* CsF6HgRh (space group #149): r2SCAN meta-GGA number of electrons in occupied 5p states per Cs atom 6.0, occupied Cs 5p band centre relative to the VBM -6.58 eV, number of electrons in occupied 5d states per Hg atom 9.9, occupied Hg 5d band centre relative to the VBM -5.34 eV, number of electrons in occupied 4d states per Rh atom 7.0, occupied Rh 4d band centre relative to the VBM -1.75 eV
* Cl5CuMgTl2 (space group #36): r²SCAN+rVV10 occupied Cl 3p band centre relative to the VBM -4.20 eV
* AsAuHgPd4 (space group #123): r2SCAN meta-GGA volume per atom 16.7 A^3/atom
* Ni6Pt5 (space group #1): r2SCAN meta-GGA Fermi-level density of states 0.73 per eV per atom
* NbVO4 (space group I41/a): HSE06 hybrid DFT computed E_gap 2.49 eV
* MgZnZr (space group #107): r2SCAN meta-GGA plasma frequency ωp 4.14 eV, Fermi-surface rms average of vF 4.86 ×10⁵ m/s, bulk resistivity × electron mean free path 15.1 ×10⁻¹⁶ Ω m², lowest free-carrier plasma energy 2.26 eV, maximum Drude plasma frequency 4.81 eV, ρλ along the most favorable axis 11.3 ×10⁻¹⁶ Ω m²
* GaN4SrZr2 (space group #63): r2SCAN meta-GGA magnitude of the Ga quadrupole coupling constant 9.75 MHz, maximum gallium nuclear quadrupole resonance (NQR) frequency 5.50 MHz, principal EFG component Vzz at the Zr site 4.28 ×10²¹ V/m², (Vxx − Vyy)/Vzz at the Zr site 0.82, magnitude of the Zr quadrupole coupling constant 18.2 MHz, maximum zirconium nuclear quadrupole resonance (NQR) frequency 4.96 MHz
* GaLa2Te (space group #123): r²SCAN+rVV10 real part ε1 of the complex permittivity for 633 nm light 0.82, imaginary permittivity ε″ at 633 nm 9.9